Task: estimate the PBE+U result for orthorhombic Eu4BC4 (Pbam).
Answer: lattice parameter along the a axis 7.466 Å, b 12.64 Å and cell length c 4.103 Å

Task: estimate the GGA-PBEsol result for cubic Ag6ZnCl8 (Fm-3m).
Answer: mean atomic volume 21.2 A^3/atom

Q: What does GGA-PBEsol give for cubic Sn2Ag (Fm-3m)?
A: The heat of formation is 0.00 eV/atom.

Q: What does GGA-PBEsol give for Na3LiS4 (P-3m1)?
A: The minimum optical phonon frequency ω_min at the Γ point (imaginary modes negative) is 32.20 cm-1.